Calculated properties

We ran HSE06 on r²SCAN geometries on a Zn atom (bonded to 4 O; 3.74 Å from the defect) at interstitial H (charge +1; as a hydroxyl; nearest metals Ga at 2.4 Å, Ga at 2.5 Å, Zn at 2.8 Å, In at 3.4 Å and Zn at 3.5 Å) in a-InGaZnO (In:Ga:Zn = 1:3:6) (remark: such values missed their lab check; a learned potential made the glass) and found that its quadrupole coupling C_Q of ⁶⁷Zn is -19.8 MHz.
We ran DFT (r2SCAN) on interstitial H in amorphous In-Hf-Zn oxide (In:Hf:Zn = 3:1:2) (charge -1, as a hydroxyl whose O is bonded to In at 2.13 Å, Hf at 2.24 Å, In at 2.24 Å, with the next O 1.65 Å from H) (remark: a learned potential made the glass; this method's wavenumbers just missed their lab check) and found that its harmonic O-H stretch wavenumber is 3037 cm-1, its O-H bond length is 0.997 Å and its Bader charge of H is 0.58 e.
We ran r²SCAN ΔSCF on r²SCAN+rVV10 geometries on a surface Zr atom (bonded to 6 O and H; 1.3 Å below the adsorbate-free surface's top heavy atom) beside intact adsorbed trisilylamine on clean m-ZrO2(-111) (coverage 0.75 per nm²) (remark: its lab check passed, but had no case like this; its calibration, in a metal, may not carry over; at best metastable, as a reacted form is lower; less sure for a transition metal in a compound) and found that its core-level Zr 3d5/2 binding energy (from the vacuum level of the adsorbate-free surface, calibrated to one measured line) is 186.68 eV.
When the band of the skeletal bend at N bonded to two C and Hf (mixed with the skeletal bend at Hf bonded to Ge and three N; the higher in wavenumber of 2 such; one mode per cell) at the reacting site after the step Ge-H* + Hf(NEtMe)4 → Ge-Hf(NEtMe)3* + HNEtMe on Ge(100)-(2×1)-H phase with all dimers doubly occupied as H–Ge–Ge–H (1.3 nm² cell) is calculated with DFT (PBEsol) (remark: not checked against measurements; the product may have lower forms), the infrared intensity (per cell, field normal to the surface) is 0.8 km/mol.
We ran BEEF-vdW on rev-vdW-DF2 geometries on an ordered monolayer of the alkene C8H3F5 (Si-H* + R-CH=CH2 → Si-CH2CH2R*, R = pentafluorophenyl) on H–Si(111) (one H on each surface Si) (3.91 molecules per nm², 2 per cell) (remark: this kind of calculation missed its lab check; such changes were mostly too negative) and found that its change in work function on coating (the step in the vacuum level, with no band bending) is 1.04 eV.
We ran G0W0@ωB97X-D3(BJ)//ωB97X-D3(BJ) on gaseous Zn(OH)(hfac) (name: (hexafluoroacetylacetonato)(hydroxo)zinc) (remark: not checked against measurements) and found that its binding energy of occupied level 26 (counted from the highest, with levels of like energy grouped) is 24.3 eV, its binding energy of occupied level 27 (counted from the highest, with levels of like energy grouped) is 25.2 eV, its binding energy of occupied level 28 (counted from the highest, with levels of like energy grouped) is 26.2 eV, its binding energy of occupied level 29 (counted from the highest, with levels of like energy grouped) is 29.7 eV, its binding energy of occupied level 30 (counted from the highest, with levels of like energy grouped) is 33.4 eV and its binding energy of occupied level 31 (counted from the highest, with levels of like energy grouped) is 38.7 eV.
We ran DFT (r2SCAN) on Ga on P's site in MoP (space group P-6m2) (remark: not checked against measurements) and found that its solution energy (against bulk Ga and bulk P) is 1.58 eV.
When 2H-stacked MoSe2 (P63/mmc) in which technetium substitutes for 4.17% of the molybdenum atoms (impurity density 6.7×10²⁰ cm⁻³) (bulk layered crystal, periodic array of neutral dopants, at the undoped r2SCAN+rVV10 lattice, site symmetry mm2, no spin-orbit coupling) is calculated with TASK on r²SCAN+rVV10 geometries (remark: not checked against measurements; another form is close in energy, and other methods may prefer it), the shift of the valence band edge on doping (aligned at the host's cores) is -0.025 eV, the spectral weight kept by the valence band edge is 97 %, the share of the valence band edge on Tc is 3.7 % and the spin splitting of the valence band edge (minority minus majority) is 0.049 eV.
We ran r²SCAN on r²SCAN+rVV10 geometries on a freestanding Hf0.5Zr0.5O2 membrane with (111) faces and 6 cation layers, derived from the polar oIII polymorph (Pca2_1) (polar axis c, Hf and Zr in alternate planes, 1×2 cell, with 2 × (OH⁻ added on the positive face and H⁺ added on the negative face), doped with 2 La for Hf and 1 O vacancy per 91 Å² cell, dopants in the outermost cation layer at the polarization's positive face) (remark: the same calculation in r2SCAN+rVV10 missed its lab check; includes a lasting rearrangement of the host) and found that its segregation energy from the film's middle (negative if favorable) is -2.296 eV per La.
We ran r²SCAN on r²SCAN+rVV10 geometries on the adsorbed product of the step O-Hf(C5H5)(NMe2)2* + H2O → O-Hf(C5H5)(NMe2)(OH)* + HNMe2 (earlier: HfCp(NMe2)3 binds at O-H and loses NMe2 as HNMe2) on hydroxylated monoclinic HfO2(001), with 7.6 bridging OH per nm² (coverage 0.95 per nm²) (remark: the product may have lower forms) and found that its shift of the vacuum level by the adsorbate (relative to the adsorbate-free surface) is -0.66 eV.
We ran hybrid DFT (HSE06) on substitutional S on the N site complexed with substitutional Fe on the Ga site in GaN (charge +1, spin 5/2, about C3v symmetry, nucleus: N with 1 Fe at 1.93 Å and 3 Ga at 1.94 to 1.96 Å, 1.93 Å from the atom with the most spin, mean of 3 alike) and found that its isotropic ¹⁴N hyperfine coupling a is 4.04 MHz, its axial ¹⁴N hyperfine coupling b (A∥ = a + 2b) is 0.89 MHz, its quadrupole coupling eQVzz/h of ¹⁴N is -1.05 MHz, its field-gradient asymmetry η is 0.33, its net spin on the atom (in its Voronoi cell) is 0.182 electrons and its net s spin on the atom (in its PAW sphere) is 0.008 electrons.
We ran DFT (r2SCAN) on an O atom (neighbours Ga at 1.86 Å (which has 4 O), Zn at 1.96 Å (4 O), Ga at 2.02 Å (5 O), In at 2.46 Å (5 O); 2.75 Å from the defect) at an O vacancy holding one H (charge -1; as H on metal; the missing O was bonded to 1 In and 2 Ga; nearest metals Ga at 1.9 Å, In at 2.0 Å, Ga at 2.5 Å, Zn at 2.7 Å and In at 3.1 Å) in a-InGaZnO (In:Ga:Zn = 1:2:1) (remark: not checked against measurements; a learned potential made the glass; metals trap two of the electrons, and in HSE06 such forms are almost never as stable as charge +1; includes a lasting rearrangement of the glass; without the cell's charged background, about 0.2 eV higher per unit of positive charge; with the core hole its sign may differ) and found that its initial-state O 1s binding-energy shift (relative to its element's mean in the defect-free film) is 0.22 eV and its initial-state O 1s binding-energy shift (relative to the same atom without the defect) is 0.35 eV.
We ran harmonic transition-state theory on RPBE//rev-vdW-DF2 on the reaction Hf(NH2)I* → Hf(NH2)* + I* on Hf/N-terminated HfN(100) (remark: close to its periodic image, so may depend on the cell's size; no saddle was found on the path) and found that its log10 of the forward rate constant in s⁻¹ (200 °C) is 5.2, its log10 of the forward rate constant in s⁻¹ (300 °C) is 6.6, its log10 of the forward rate constant in s⁻¹ (400 °C) is 7.7 and its log10 of the backward rate constant in s⁻¹ (300 °C, per site at unit coverages) is 12.9.
We ran transition-state theory with Eckart tunneling on r²SCAN-D4//ωB97X-D3(BJ) on Ta(NH2)Br4 + NH3 → Ta(NH2)2Br3 + HBr (gas-phase protonolysis) (remark: the same calculation in ωB97M-V missed its lab check on rates) and found that its log10 of the rate constant in cm³ molecule⁻¹ s⁻¹ (100 °C, high-pressure limit) is -17.0, its log10 of the rate constant in cm³ molecule⁻¹ s⁻¹ (200 °C, high-pressure limit) is -16.3, its log10 of the rate constant in cm³ molecule⁻¹ s⁻¹ (300 °C, high-pressure limit) is -15.8 and its log10 of the rate constant in cm³ molecule⁻¹ s⁻¹ (400 °C, high-pressure limit) is -15.5.
When substitutional H at a site 3.1 Å below the W(100) surface (H sits at the side of the vacancy, whose formation is included) is calculated with rev-vdW-DF2, the height of H above the clean surface's top atoms is -4.34 Å, the displacement of H from the lattice site is 1.27 Å, the distance from H to the nearest W is 1.88 Å, the Bader charge of H is -0.35 e and the largest displacement of a host atom is 0.11 Å.
When an O atom (bonded to 2 In and 1 Ga; 3.74 Å from the defect) at an O vacancy with one H 4.6 Å away (charge +1; as H on metal; the missing O was bonded to 1 In and 3 Zn; the metals nearest to the vacant site are Zn at 1.9 Å, Zn at 2.3 Å, In at 2.6 Å, Zn at 2.9 Å and Ga at 3.2 Å) in InGaZnO4 quenched into the amorphous state at 270 K ps⁻¹ is calculated with LAK on r²SCAN geometries (remark: such values missed their lab check; a learned potential made the glass; includes a lasting rearrangement of the glass), the quadrupole coupling C_Q of ¹⁷O is 3.94 MHz.
When a shorted capacitor of wurtzite Al0.67Sc0.33N (0001) between Pt(111) electrodes (8 cation planes thick, ordered alloy with zigzag chains of the rarer cation, fcc Pt strained to fit the film, abrupt single-domain model, with Sc in place of all the outermost cations at its top interface, polarized away from the top interface) is calculated with PBEsol on r²SCAN+rVV10 geometries (remark: the same calculation in HSE06 missed its lab check), the electron barrier (interface that the polarization points away from) is 1.94 eV, the electron barrier (interface that the polarization points toward) is 1.77 eV, the hole barrier (interface that the polarization points away from) is 0.74 eV and the hole barrier (interface that the polarization points toward) is 0.91 eV.
We ran LAK ΔSCF on r²SCAN geometries on a Ga atom (with a share of the trapped electrons; neighbours O at 1.95, 2.04 and 2.15 Å; nearest metal Ga at 2.50 Å; 1.75 Å from the defect) at an O vacancy holding one H (charge -1; as H on metal; the missing O was bonded to 3 Ga; nearest metals Ga at 1.8 Å, Ga at 1.8 Å, Ga at 2.0 Å, Ga at 3.3 Å and Ga at 3.6 Å) in amorphous InGaO_x (In/Ga = 1/5) (remark: not checked against measurements; a learned potential made the glass; metals trap two of the electrons, and in HSE06 such forms are almost never as stable as charge +1; without the cell's charged background, about 0.2 eV higher per unit of positive charge) and found that its core-level Ga 2p binding-energy shift (relative to its element's mean in the defect-free film) is -0.48 eV.
We ran DFT (r2SCAN) on Al2Au (space group Fm-3m) (fluorite-type structure, in shear on (001) along [110], other stresses relaxed) and found that its true shear stress (at 1.4% shear strain) is 0.74 GPa, its true shear stress (at 3.5% shear strain) is 1.83 GPa, its true shear stress (at 7% shear strain) is 3.90 GPa and its true shear stress (at 10.5% shear strain) is 6.00 GPa.
We ran harmonic transition-state theory on optB88-vdW//rev-vdW-DF2 on the reaction C6H6* → cyclo[CCHCHCHCHCH]* + H* on Si-terminated tetragonal WSi2(112) precovered with 14.5 Si per nm² (1.24 nm² cell) (remark: the same calculation in rev-vdW-DF2 missed its lab check on clean surfaces' barriers; the surface itself rearranges; the layer rearranges into a lower form than its reference; the search may have missed a lower arrangement of the layer) and found that its log10 of the backward rate constant in s⁻¹ (300 °C, per site at unit coverages) is -3.4.
When Co(CO)4 adsorbed on the mixed cobalt/silicon-terminated (100) face of CoSi already covered with 4.3 iodine atoms per square nanometer (1.17 nm² cell) is calculated with RPBE//rev-vdW-DF2 (remark: the same calculation in rev-vdW-DF2 missed its lab check on clean surfaces; it may split as it lands), the adsorption energy (negative if bound) is -0.46 eV.
When the gas-phase ligand exchange RhCl3 + Ga(CH3)3 → Rh(CH3)Cl2 + Ga(CH3)2Cl is calculated with ωB97X-D3(BJ) (remark: a ground state's spin is unsure), the Rh-Cl distance (reacting bond in the first reactant) is 2.16 Å, the Rh-Cl Mayer bond order (reacting bond in the first reactant) is 1.09 and the Hirshfeld charge on the Rh in the first reactant is 0.47 e.
When an O atom (bonded to 2 Ga and 1 Zn at 1.84 to 1.99 Å) (the higher in coupling of 2 such) in amorphous GaZnO_x (Ga/Zn = 2/1) (defect-free, quenched sample 4) is calculated with HSE06 on r²SCAN geometries (remark: such values missed their lab check; a learned potential made the glass), the quadrupole coupling C_Q of ¹⁷O is 5.29 MHz.
When the band of the Si-O stretch of OH bonded to Si (mixed with the motion of the slab's own bonds; the lower in wavenumber of 2 such; one mode per cell) at the reacting site after the step O-H* + O-HfI3* → (O)2HfI2* + HI (earlier: HfI4 binds at O-H and loses I as HI) on SiO2 (amorphous, surface OH: 4.1 nm⁻²) (1.5 nm² cell) is calculated with rev-vdW-DF2 (remark: one small patch, and a learned potential made the glass; the product may have lower forms), the mean length of the stretching bonds is 1.636 Å.